Simulation summary

CCN* → CN* + C* on Si-terminated CoSi2(111) was studied in r2SCAN+rVV10//rev-vdW-DF2 (remark: the same calculation in rev-vdW-DF2 missed its lab check), where its barrier height from the adsorbed reactant to the transition state equals 1.04 eV. Within rev-vdW-DF2, Ni(CH3)Cl on the Al/Ni-terminated (110) surface of NiAl is found to have a shortest Ni–Al bond length between adsorbate and surface of 2.41 Å, a minimum Ni(ads)-Ni(surf) bond distance of 2.48 Å, a shortest C–Al bond length between adsorbate and surface of 2.32 Å, a shortest Cl–Al bond length between adsorbate and surface of 2.34 Å, an intramolecular Ni–C bond length of the adsorbed species of 1.92 Å and an intramolecular C–H bond length of the adsorbed species of 1.11 Å. the reaction SiO* → O* + Si* on Mo(110) was studied in r2SCAN+rVV10//rev-vdW-DF2 (remark: the same calculation in rev-vdW-DF2 missed its lab check), where its barrier height from the adsorbed reactant to the transition state equals 0.11 eV and its saddle-point energy with respect to the gaseous reactant equals -3.68 eV. *COOH decomposition to *CO + *OH over the Ni/Si-terminated (010) facet of NiSi (lattice constants b < a < c) was studied in rev-vdW-DF2 (remark: not checked against measurements), where its energy change of the surface reaction, each species adsorbed on its own equals -0.65 eV.